Calculated properties

formula	symmetry	theory	result
Ta₄CoAl	P4/mcc, No. 124	r²SCAN	NN Al–Al separation 2.51 angstrom; NN Co–Co separation 2.51 angstrom; nearest-neighbour Ta–Co distance 2.57 angstrom
Ca₂MgNi₃Ge₄	P-4m2, No. 115	r²SCAN	free-carrier plasma frequency 4.72 eV; root mean square (RMS) electron velocity on the Fermi surface 5.53 ×10⁵ m/s; ρλ 12.7 ×10⁻¹⁶ Ω m²; lowest plasma frequency ωp 3.67 eV; largest intraband plasma frequency 5.17 eV; electrical resistivity times electron mean free path (ρ·λ) for transport along the best axis 10.7 ×10⁻¹⁶ Ω m²
NbZnGa	P4/nmm, No. 129	r²SCAN	Zn quadrupolar coupling constant CQ (absolute value) 7.73 MHz; highest NQR transition frequency for Zn 2.32 MHz; Vzz(Ga) 2.92 ×10²¹ V/m²; η of the EFG at Ga 0.00; Ga quadrupolar coupling constant CQ (absolute value) 12.1 MHz; highest NQR transition frequency for Ga 6.04 MHz
YbCmS₃	Cmcm, No. 63	r²SCAN	N(EF) with SOC 0.49 per eV per atom